When the CoCuAl₂ (110) surface in No. 123 (8.0 Å thick film) is calculated with PBEsol, the E_vac − EF is 4.8 eV.
When the Tl₂BiSbSe₄ (010) surface in No. 12 (6.3 Å thick film) is calculated with LDA, the E_vac − EF is 4.4 eV.
When the Ta₂VC₃ (010) surface in No. 15 (9.3 Å thick film) is calculated with PBEsol, the E_vac − EF is 4.3 eV.
When the La₂PtAuAl₆ (010) surface in No. 8 (8.7 Å thick film) is calculated with PBEsol, the E_vac − EF is 4.0 eV.
We ran RPBE on the antifluorite diberyllium boride (111) surface in No. 225 (13.2 Å thick film) and found that its E_vac − EF is 4.3 eV.
When the PdAg₃ (100) surface in No. 139 (4.1 Å thick film) is calculated with PBE, the E_vac − EF is 4.6 eV.
We ran PBEsol on the TaNbCN (11-20) surface in No. 160 (9.4 Å thick film) and found that its E_vac − EF is 4.0 eV.
We ran PBEsol on the triiron aluminide (110) surface in No. 225 (4.0 Å thick film) and found that its E_vac − EF is 4.8 eV.